Calculated properties

crystal; symmetry; system; theory; remark; result
HfP2O6F2; P-3m1, #164; positive charge carriers (holes); r2SCAN + spin-orbit coupling; -; "Seebeck coefficient at 900 K and a carrier concentration of 1e+18 cm⁻³ 754 μV K⁻¹; Seebeck coefficient at 900 K and a carrier concentration of 1e+19 cm⁻³ 555 μV K⁻¹; Seebeck coefficient at 900 K and a carrier concentration of 1e+20 cm⁻³ 357 μV K⁻¹; Seebeck coefficient at 900 K and a carrier concentration of 1e+21 cm⁻³ 162 μV K⁻¹"
β-zinc diphosphate; -; electrons as charge carriers; r2SCAN + spin-orbit coupling; -; "Seebeck coefficient at 900 K and a carrier concentration of 1e+18 cm⁻³ -530 μV K⁻¹; Seebeck coefficient at 900 K and a carrier concentration of 1e+19 cm⁻³ -333 μV K⁻¹; Seebeck coefficient at 900 K and a carrier concentration of 1e+20 cm⁻³ -152 μV K⁻¹"
AlGa7O12; P-1, #2; electrons as charge carriers; HSE06 + spin-orbit coupling; -; "Seebeck coefficient at 900 K and a carrier concentration of 1e+18 cm⁻³ -478 μV K⁻¹; Seebeck coefficient at 900 K and a carrier concentration of 1e+19 cm⁻³ -283 μV K⁻¹; Seebeck coefficient at 900 K and a carrier concentration of 1e+20 cm⁻³ -114 μV K⁻¹"
BiNiDy; F-43m, #216; electrons as charge carriers; r2SCAN + spin-orbit coupling; The undoped crystal's own electrons and holes change the coefficient by 10 μV/K or more up to 10¹⁸ per cm³ at 300 K, up to 10¹⁹ at 600 K and up to 10²⁰ at 900 K, and the second set's often at heavier doping and lower temperature too. Those values hang on the gap, and on giving electrons and holes the same relaxation time. In the DFT code and without spin-orbit coupling, HSE06 gives these bands a gap of 0.31 eV; "Seebeck coefficient at 900 K and a carrier concentration of 1e+18 cm⁻³ -21 μV K⁻¹; Seebeck coefficient at 900 K and a carrier concentration of 1e+19 cm⁻³ -56 μV K⁻¹; Seebeck coefficient at 900 K and a carrier concentration of 1e+20 cm⁻³ -242 μV K⁻¹; Seebeck coefficient at 900 K and a carrier concentration of 1e+21 cm⁻³ -144 μV K⁻¹"
Pd2Y3Si3; Cmcm, #63; electrons as charge carriers; r2SCAN + spin-orbit coupling; The undoped crystal's own electrons and holes change the coefficient by 10 μV/K or more up to 10²¹ per cm³ at 300 K, up to 10²¹ at 600 K and up to 10²¹ at 900 K, and the second set's often at heavier doping and lower temperature too. Those values, of which some even have their sign reversed, hang on the overlap, and on giving electrons and holes the same relaxation time. HSE06 gives these bands no gap; "Seebeck coefficient at 900 K and a carrier concentration of 1e+18 cm⁻³ 14 μV K⁻¹; Seebeck coefficient at 900 K and a carrier concentration of 1e+19 cm⁻³ 14 μV K⁻¹; Seebeck coefficient at 900 K and a carrier concentration of 1e+20 cm⁻³ 14 μV K⁻¹; Seebeck coefficient at 900 K and a carrier concentration of 1e+21 cm⁻³ 13 μV K⁻¹"
Ti2HfMg3N6; C2/m, #12; positive charge carriers (holes); r2SCAN + spin-orbit coupling; The undoped crystal's own electrons and holes change the coefficient by 10 μV/K or more up to 10¹⁹ per cm³ at 900 K, and the second set's often at heavier doping and lower temperature too. Those values hang on the gap, and on giving electrons and holes the same relaxation time. r2SCAN usually makes a gap too narrow. HSE06 gives these bands a gap of 1.49 eV; "Seebeck coefficient at 900 K and a carrier concentration of 1e+18 cm⁻³ 248 μV K⁻¹; Seebeck coefficient at 900 K and a carrier concentration of 1e+19 cm⁻³ 494 μV K⁻¹; Seebeck coefficient at 900 K and a carrier concentration of 1e+20 cm⁻³ 315 μV K⁻¹; Seebeck coefficient at 900 K and a carrier concentration of 1e+21 cm⁻³ 156 μV K⁻¹"
orthorhombic distrontium silicide; Pnma, #62; positive charge carriers (holes); r2SCAN + spin-orbit coupling; The undoped crystal's own electrons and holes change the coefficient by 10 μV/K or more up to 10¹⁸ per cm³ at 600 K and up to 10¹⁹ at 900 K, and the second set's often at heavier doping and lower temperature too. Those values, of which some even have their sign reversed, hang on the gap, and on giving electrons and holes the same relaxation time. r2SCAN usually makes a gap too narrow. HSE06 gives these bands a gap of 0.83 eV; "Seebeck coefficient at 900 K and a carrier concentration of 1e+18 cm⁻³ -189 μV K⁻¹; Seebeck coefficient at 900 K and a carrier concentration of 1e+19 cm⁻³ 320 μV K⁻¹; Seebeck coefficient at 900 K and a carrier concentration of 1e+20 cm⁻³ 326 μV K⁻¹; Seebeck coefficient at 900 K and a carrier concentration of 1e+21 cm⁻³ 152 μV K⁻¹"
Ba3SbBO3; P63/mmc; holes; HSE06 + spin-orbit coupling; -; "Seebeck coefficient at 900 K and a carrier concentration of 1e+18 cm⁻³ 725 μV K⁻¹; Seebeck coefficient at 900 K and a carrier concentration of 1e+19 cm⁻³ 526 μV K⁻¹; Seebeck coefficient at 900 K and a carrier concentration of 1e+20 cm⁻³ 328 μV K⁻¹; Seebeck coefficient at 900 K and a carrier concentration of 1e+21 cm⁻³ 130 μV K⁻¹"
Ag2As3; C2/m, #12; positive charge carriers (holes); r2SCAN + spin-orbit coupling; The undoped crystal's own electrons and holes change the coefficient by 10 μV/K or more up to 10¹⁹ per cm³ at 600 K and up to 10²⁰ at 900 K, and the second set's often at heavier doping and lower temperature too. Those values, of which some even have their sign reversed, hang on the gap, and on giving electrons and holes the same relaxation time. r2SCAN usually makes a gap too narrow. HSE06 gives these bands a gap of 0.75 eV; "Seebeck coefficient at 900 K and a carrier concentration of 1e+18 cm⁻³ -133 μV K⁻¹; Seebeck coefficient at 900 K and a carrier concentration of 1e+19 cm⁻³ -30 μV K⁻¹; Seebeck coefficient at 900 K and a carrier concentration of 1e+20 cm⁻³ 283 μV K⁻¹; Seebeck coefficient at 900 K and a carrier concentration of 1e+21 cm⁻³ 130 μV K⁻¹"
Sn2MgF6; P21/c, #14; positive charge carriers (holes); HSE06 + spin-orbit coupling; -; "Seebeck coefficient at 900 K and a carrier concentration of 1e+18 cm⁻³ 817 μV K⁻¹; Seebeck coefficient at 900 K and a carrier concentration of 1e+19 cm⁻³ 619 μV K⁻¹; Seebeck coefficient at 900 K and a carrier concentration of 1e+20 cm⁻³ 420 μV K⁻¹; Seebeck coefficient at 900 K and a carrier concentration of 1e+21 cm⁻³ 219 μV K⁻¹"
VGa3O7; R3m, #160; positive charge carriers (holes); HSE06 + spin-orbit coupling; -; "Seebeck coefficient at 900 K and a carrier concentration of 1e+18 cm⁻³ 830 μV K⁻¹; Seebeck coefficient at 900 K and a carrier concentration of 1e+19 cm⁻³ 632 μV K⁻¹; Seebeck coefficient at 900 K and a carrier concentration of 1e+20 cm⁻³ 434 μV K⁻¹; Seebeck coefficient at 900 K and a carrier concentration of 1e+21 cm⁻³ 240 μV K⁻¹"
InYF6; Fm-3m, #225; electrons as charge carriers; HSE06 + spin-orbit coupling; -; "Seebeck coefficient at 900 K and a carrier concentration of 1e+18 cm⁻³ -581 μV K⁻¹; Seebeck coefficient at 900 K and a carrier concentration of 1e+19 cm⁻³ -384 μV K⁻¹; Seebeck coefficient at 900 K and a carrier concentration of 1e+20 cm⁻³ -195 μV K⁻¹; Seebeck coefficient at 900 K and a carrier concentration of 1e+21 cm⁻³ -62 μV K⁻¹"
Sb2OSeS; C2/m, #12; electrons as charge carriers; r2SCAN + spin-orbit coupling; -; "Seebeck coefficient at 900 K and a carrier concentration of 1e+18 cm⁻³ -613 μV K⁻¹; Seebeck coefficient at 900 K and a carrier concentration of 1e+19 cm⁻³ -422 μV K⁻¹; Seebeck coefficient at 900 K and a carrier concentration of 1e+20 cm⁻³ -229 μV K⁻¹; Seebeck coefficient at 900 K and a carrier concentration of 1e+21 cm⁻³ -59 μV K⁻¹"
CuGaTeSe; R3m; electrons; r2SCAN + spin-orbit coupling; The undoped crystal's own electrons and holes change the coefficient by 10 μV/K or more up to 10²¹ per cm³ at 300 K, up to 10²¹ at 600 K and up to 10²¹ at 900 K, and the second set's often at heavier doping and lower temperature too. Those values hang on the overlap, and on giving electrons and holes the same relaxation time. r2SCAN can close a real gap. HSE06 gives these bands no gap; "Seebeck coefficient at 900 K and a carrier concentration of 1e+18 cm⁻³ -61 μV K⁻¹; Seebeck coefficient at 900 K and a carrier concentration of 1e+19 cm⁻³ -61 μV K⁻¹; Seebeck coefficient at 900 K and a carrier concentration of 1e+20 cm⁻³ -65 μV K⁻¹; Seebeck coefficient at 900 K and a carrier concentration of 1e+21 cm⁻³ -75 μV K⁻¹"
norsethite barium magnesium carbonate; R-3c, #167; positive charge carriers (holes); HSE06 + spin-orbit coupling; -; "Seebeck coefficient at 900 K and a carrier concentration of 1e+18 cm⁻³ 770 μV K⁻¹; Seebeck coefficient at 900 K and a carrier concentration of 1e+19 cm⁻³ 571 μV K⁻¹; Seebeck coefficient at 900 K and a carrier concentration of 1e+20 cm⁻³ 374 μV K⁻¹; Seebeck coefficient at 900 K and a carrier concentration of 1e+21 cm⁻³ 186 μV K⁻¹"
CoO2H; R-3m; holes; r2SCAN+U + spin-orbit coupling; -; "Seebeck coefficient at 900 K and a carrier concentration of 1e+18 cm⁻³ 859 μV K⁻¹; Seebeck coefficient at 900 K and a carrier concentration of 1e+19 cm⁻³ 661 μV K⁻¹; Seebeck coefficient at 900 K and a carrier concentration of 1e+20 cm⁻³ 462 μV K⁻¹; Seebeck coefficient at 900 K and a carrier concentration of 1e+21 cm⁻³ 266 μV K⁻¹"